Calculated properties

tetragonal TiZrS4 (P4/nbm) was studied in PBE, where its calculated density equals 3.732 g/cm³, its average nearest-neighbor distance equals 2.397 Å, its a equals 6.297 Å, its c-axis length equals 6.000 Å and its mean radius of the first coordination shell around the sulfur site equals 2.339 Å.